[DFT (LDA)] Ni5Pt2Fe2, (100) surface slab, film thickness ~12 Å, plane indexed on the ordered lattice, Pd replacing the outermost Ni atoms: calculated band gap = 0.00 eV